First-principles data

HSE06+D3 run on orthorhombic TiOBr [Pmmn] (remark: in its own antiferromagnetic order) finished: total magnetic moment per atom = 0.00 μB/atom